Simulation summary

Crystal; Symmetry; System; Method; Remark; Density of states within about 0.2 eV of the Fermi level [states/eV per atom]
Cd6FNSiSn; F-43m, no. 216; using the Ca6SnSiNF cell parameters; HSE06; doubtful; 0.318